Calculated properties

| compound | method | remark | hopping rate per path in the second easiest direction at 25 °C [s⁻¹] | hopping rate per path in the second easiest direction at 100 °C [s⁻¹] | hopping rate per path in the second easiest direction at 250 °C [s⁻¹] | hopping rate per path in the second easiest direction at 400 °C [s⁻¹] |
|---|---|---|---|---|---|---|
| individual Mg atom on the (10-10) surface of Ru | transition-state theory on PBEsol | the same calculation in r2SCAN+rVV10 missed its lab check on barriers | 0.40 | 160 | 150000 | 6.5e+06 |